Computed values

PtZrGe2 (#129); MACE-MPA-0 (machine-learned potential); atomic volume: 17.7 A^3/atom
TlRb2Cs2Br5 (#5); MACE-MPA-0 (machine-learned potential); atomic volume: 45.0 A^3/atom
AgVZr (#129), at 2.5 GPa; DFT (PBEsol); atomic volume: 16.9 A^3/atom
In2IrSr (#63); r²SCAN+rVV10; atomic volume: 23.8 A^3/atom